DFT results

When HfPb$_{2}$OS$_{3}$ [Immm] (lattice fixed to that of Ba$_{2}$HfOS$_{3}$) is calculated with MACE-MPA-0 (machine-learned potential), the lowest q = 0 optical phonon frequency ν$_{opt}$ (minus sign if imaginary) is -118.9 1/cm. When Si$_{3}$C$_{2}$ [Cm] (ε$_{biax}$ = -1.6% in the (001) plane) is calculated with GGA-PBEsol, the lowest q = 0 optical phonon frequency ν$_{opt}$ (minus sign if imaginary) is 149.3 1/cm. We ran MACE-MPA-0 (machine-learned potential) on Ca3BN3 [P4/mmm] and found that its lowest q = 0 optical phonon frequency ν$_{opt}$ (minus sign if imaginary) is 108.6 1/cm. When Cu$_{4}$Ti$_{3}$ [I4/mmm] (ε$_{biax}$ = +1% in the (001) plane) is calculated with r²SCAN, the lowest q = 0 optical phonon frequency ν$_{opt}$ (minus sign if imaginary) is 114.9 1/cm.